| Formula | Space group | System | Functional | Remark | Result |
|---|---|---|---|---|---|
| Sb2Se2Te | R-3m | S substituting for Te, 1 in 7 | PET-OMat-S+D3(BJ) (machine-learned potential) | - | substitution energy -0.29 eV |
| tetragonal Cu₂Pd₉Zn | P4/mmm | neutral Pd vacancy (site 1 of 4), 48-atom cell, μ_i = μ_i(pure element) | PET-OMAD-S (machine-learned potential) | - | formation energy 1.27 eV |
| triclinic AsI₅Pb₄ | P1̄ | neutral As self-interstitial, 30-atom cell, μ_i = μ_i(pure element) | r2SCAN | doubtful | formation energy 1.15 eV |
| orthorhombic ClO₄Tl(001) surface | - | 11.2 Å thick film | TASK | - | ionization potential 7.78 eV |
| monoclinic Al₇As₆InP₂ | Pm | Ga replacing Al (site 6 of 7), substituted fraction x = 1/14 | r2SCAN | - | lattice constant a 6.957 Å; lattice constant b 4.018 Å; lattice constant c 13.30 Å; mean distance from the doped site to its 4 nearest neighbours 2.464 Å; change in volume per atom -0.025 % |
| monoclinic NbTe₄W | Cm | - | rev-vdW-DF2 | - | lattice constant a 13.86 Å; lattice constant b 3.621 Å; lattice constant c 6.251 Å; density 8.436 g/cm³; mean distance to the nearest neighbour 2.747 Å; β of the conventional cell 98.81 ° |
| trigonal Ge₂Mn₉Si | P3̄m1 | - | r2SCAN | - | net magnetic moment 2.31 μB per atom |
| rhombohedral Na₂O₁₂Sc₂SnTi₃ | R3 | - | r2SCAN | doubtful | hole mass (harmonic mean over directions) 4.257 m_e |
| AlLa₂Pd₆ | - | film with its surfaces parallel to the (101̄0) planes, thickness ≈ 10 Å, indices referred to the ordered cell | PBEsol+SOC | - | work function 3.38 eV |
| AlB2-type tantalum diboride | - | Al replacing Ta, 5.56% Al substitution | HSE06 | - | density of states within about 0.4 eV of the Fermi level 0.271 states/eV per atom |
| RhSbSe4 | C2/m | sheet, 3 layers | r2SCAN+D3(BJ) | - | ionization potential 5.68 eV |
| tetragonal Co₂NiW | P4/mmm | Ag replacing Ni, substituted fraction x = 1/8 | r2SCAN+SOC | doubtful: the average over energy may be far from the value at the Fermi level itself, and can even change the other way | density of states within about 0.4 eV of the Fermi level 0.861 states/eV per atom |